First-principles data

Q: What does r²SCAN give for ErSiTi in P4/nmm, no. 129?
A: The mean interband ε2 from 800 to 2500 nm is 20.

Task: estimate the r2SCAN+rVV10 result for Bi3Se8Tl3Zr in R-3m, no. 166.
Answer: mean Bader basin volume (Tl) 30.8 Å³, mean Bader basin volume (Bi) 23.6 Å³, mean Bader basin volume (Zr) 14.0 Å³ and mean Bader basin volume (Se) 33.3 Å³

Q: What does r²SCAN give for the Mössbauer hyperfine parameters of 151Eu in EuPd2Pt3 in P6/mmm, no. 191?
A: The isomer shift against EuF3 (Eu) is -7.5 mm/s, the quadrupole coupling (Eu) is 6.65 mm/s, the field gradient Vzz (Eu) is 5.29 ×10²¹ V/m² and the field gradient's asymmetry (Eu) is 0.67.

Task: estimate the r²SCAN result for Os2U in Fd-3m, no. 227.
Answer: states at Fermi level with spin-orbit coupling 1.30 per eV per atom

Q: What does r2SCAN+rVV10 give for tantalum tetraiodide in P-1, no. 2?
A: The nearest neighbours (Ta–I) is 2.67 Å.

Task: estimate the r²SCAN result for Y3Au7Al4 in C2/m.
Answer: formation energy -0.7 eV per atom

Task: estimate the r²SCAN result for CaN4Zr3 in P6_3/mmc, no. 194.
Answer: resistivity times mean free path along worst axis 27.9 ×10⁻¹⁶ Ω m²

Task: estimate the r2SCAN+U result for CoLi3Na2O4 in Pnnm, no. 58.
Answer: net magnetic moment 0.0 μB per atom

Q: What does r²SCAN give for LaPdScSe3 in P2_1/m, no. 11?
A: The absorption of a small sphere in water (400 to 700 nm) is 8.3 μm²/μm³ and the absorption of a small sphere in water (700 to 1350 nm) is 1.4 μm²/μm³.

Task: estimate the r²SCAN result for Pt3Sc4 in R-3m, no. 166.
Answer: nearest neighbours (Sc–Pt) 2.76 Å

Task: estimate the r²SCAN result for Ag9In2Ga in P4/mmm.
Answer: interband ε2 (3 eV) 6.1 and interband ε2 (5 eV) 3.5

Task: estimate the r²SCAN result for STe2Zr8 in C2/m, no. 12.
Answer: nearest neighbours (Zr–S) 2.57 Å, nearest neighbours (Zr–Zr) 2.87 Å and nearest neighbours (Zr–Te) 2.92 Å